Simulation summary

rhombohedral TiCu2Al4(11-20) surface (space group R3m), film thickness 5.6 Å / EAM (force field) / surface energy γ 1.3 J/m^2
rhombohedral Ni6ZnAl8 (space group R-3), Cu_{Al} (11-fold site), substituted fraction x = 1/16 / rMS-RPBEl (remark: doubtful: it includes the strain energy of another functional's geometry) / ΔE_sub 1.4 eV
tetragonal Cu2Bi2O2SSe (space group P4mm), two-dimensional crystal, thickness of 2 layers / PBEsol+D3(BJ) (remark: doubtful) / workfunction 6.0 eV
triclinic Ba2Se3S (space group P1), neutral V_{Ba} (site 2 of 2), relative to the pure elements, supercell of 36 atoms / r²SCAN+SOC (remark: doubtful: it includes the strain energy of another functional's geometry) / defect formation enthalpy ΔHf 6.9 eV
trigonal SbS (space group P-3m1), neutral S_{Sb} (site 3 of 3), 36-atom supercell / rev-vdW-DF2 / average outward displacement of the defect's nearest neighbors 0.030 Å / max. displacement of host atoms 0.098 Å
LaIrCoO6 (space group P312), neutral O vacancy, 27-atom cell / DFT (r2SCAN) / max. displacement of host atoms 0.215 Å
trigonal Ti2W7 (space group P-3m1) / DFT-PBEsol / DOS within ~0.4 eV of EF 0.701 states/eV per atom
SbSeCl (space group R-3m), sheet, 5 layers / PBEsol+D3(BJ) / theoretical lowest direct band-gap energy E_dir 0.843 eV
tetragonal Ni6SnTe2(100) surface (space group I4mm), film thickness 7.5 Å / r²SCAN+SOC (remark: doubtful: it includes the strain energy of another functional's geometry) / surface energy γ 1.2 J/m^2
rhombohedral Pd3Ge4 (space group R-3m), Cd_{Pd} (next to 7 Ge and 1 Pd), substituted fraction x = 1/12 / vdW-DF-cx (remark: doubtful: it includes the strain energy of another functional's geometry) / ΔE_sub 1.6 eV
Ta4Rh5, (100)-oriented film, t_film ≈ 8 Å, surface ∥ parent {110}_cubic, outermost Rh → Ru / hybrid DFT (HSE06) / theoretical band gap 0.0 eV
hexagonal V4ZnGeC2(11-20) surface (space group P-6m2), film thickness 4.4 Å / DFT (r2SCAN) / average nearest-neighbour interatomic distance 2.091 Å / film thickness (nucleus to nucleus) 2.911 Å / minimum interatomic distance 1.942 Å